Simulation summary

When the neutral Cuᵢ defect in Ga₃Cu₂La (P6/mmm, No. 191) (supercell size: 36 atoms) is calculated with r2SCAN+rVV10, the mean density of states in a window of roughly ±0.4 eV centred on EF is 0.306 states/eV per atom.
When CoIr₄ (I4/m, No. 87) is calculated with HSE06 hybrid DFT, the calculated band gap is 0.00 eV.
When the neutral Va(In) defect (site 2 of 5) in In₈N₃As₅ (Pmm2, No. 25) (32-atom cell, μi = μi(pure element)) is calculated with r2SCAN meta-GGA, the defect formation enthalpy ΔHf is 3.76 eV.
When the As(Si) defect in Ti₅Si₂Bi (Fmmm, No. 69) (substitution level 1/8) is calculated with DFT-LDA, the mean density of states in a window of roughly ±0.4 eV centred on EF is 1.024 states/eV per atom.